According to r2SCAN+rVV10 with PBEsol's Born charges and ε∞, rutile TiO₂ with 2 Ti replaced by Ga and 1 oxygen vacancy in a supercell of 8 formula units (most stable configuration found, (101)-oriented film coherently strained on RuO₂, P1 symmetry, axes of the ideal rutile cell, monodomain, 0 K, fixed strain) (remark: this method missed its lab check; for one orientation of the dopants; undoped rutile TiO2 comes out much too soft) has a lowest principal static k-value of 49.8, an intermediate principal value of the static permittivity tensor of 73.2 and a maximum principal static relative permittivity of 103.

At the optB88-vdW//rev-vdW-DF2 level, the reaction H₂O* + F* → HF* + OH* on the Rh(111) surface (remark: the same calculation in rev-vdW-DF2 missed its lab check; a lower minimum lies just before the saddle) shows an activation barrier with respect to the separately adsorbed reactants of 0.21 eV.

According to DFT (PBEsol), the band of the Si-Si stretch of SiH2 bonded to two Si (mixed with the motion of the slab's own bonds; the higher in wavenumber of 2 such; one mode per cell) at the reacting site before the step SiH2* → Si* + H2(g) (bridging the two atoms of one dimer (Si and Si)) on (001)-oriented silicon (2×1 surface, bare apart from the active site) (in-plane cell area of 2.4 nm²) has a ⟨d⟩ of the stretching bonds of 2.328 Å.

At the PBEsol ΔSCF on r2SCAN+rVV10 geometries level, a surface Mo atom (bonded to 10 Mo, and to Cl of the adsorbate; level with the adsorbate-free surface's top heavy atom; one of 8 alike) beside the adsorbed product of the step MoCl3* → MoCl2* + Cl* (earlier: MoCl5 dissociates at its bond to Cl, then the fragment gives Cl to the face) on adsorbate-free Mo(110) (areal coverage of 0.89 per square nanometer) (remark: its lab check passed, but had no case like this; the product may have lower forms) shows a Mo 3d5/2 BE (vs. EF, one-point calibration to experiment) of 227.74 eV and an EB(Mo 3d5/2) − EB(substrate Mo 3d5/2) of -0.16 eV.

At the HSE06 ΔSCF on r2SCAN+rVV10 geometries level, an O atom (bonded to H and C; donating an H bond to F) of intact adsorbed acetic acid on fluorinated m-HfO₂(1̄11) at a coverage of 18.3 F atoms nm⁻² (areal coverage of 0.76 per square nanometer) (remark: its lab check passed, but had no case like this; the surface is metastable, as it has a lower form; a bond of the surface opens) shows an O 1s core ionization energy (relative to the vacuum level of the surface with no adsorbate, calibrated using one experimental peak) of 540.72 eV and an EB(O 1s) − EB(substrate O 1s) of 2.77 eV.

According to r2SCAN meta-GGA, a Hᵢ-Sc_Ga pair in gallium nitride (N↑ − N↓ equivalent to 1 μB at q = 0 and 0 μB at q = -1) (remark: one charge is never the lowest (negative U); the pair isn't bound at some charges; such values missed their lab check) has a Franck–Condon energy EFC in final charge state 0, from the ground-state geometry of initial charge state -1 of 0.65 eV, a Huang–Rhys factor on the q = 0 potential energy surface, starting from the q = -1 structure of 16, an effective vibrational quantum ħΩ at charge 0 along the generalized coordinate Q between charge states 0 and -1 of 36 meV, a Franck–Condon energy EFC in final charge state -1, from the ground-state geometry of initial charge state 0 of 0.93 eV, a Huang–Rhys factor on the q = -1 potential energy surface, starting from the q = 0 structure of 19 and an effective vibrational quantum ħΩ at charge -1 along the generalized coordinate Q between charge states 0 and -1 of 44 meV.

According to DFT (PBEsol), the 180° DW on (112̄0) in wurtzite-type MgS (inversion domain boundary of armchair type, -3% equibiaxial strain ⊥ c) (remark: not checked against measurements) has a domain-wall energy of 121.2 mJ/m², an energy barrier for domain-wall motion by one step, per unit area of 134.3 mJ/m² and a polarization jump across the domain wall of 122.0 μC/cm2.

At the DD-PBE0 level, interstitial H in amorphous In-Ga-O with an In/Ga atomic ratio of 1/5 (sample #7, 180 atoms) (remark: a learned potential made the glass; the activation energy is too high, to judge by measurements) shows a migration energy for long-range transport measured from the global-minimum site, charge state +1 of 1.44 eV.